First-principles data

Pb5S3Te2 (No. 166) by PBE => calculated bandgap 0.59 eV
WS2 (tungsten sulfide) (No. 194), biaxially strained by -2.4% in the (0001) plane by LDA => lowest optical phonon frequency at Γ (imaginary shown as negative) 29.49 cm-1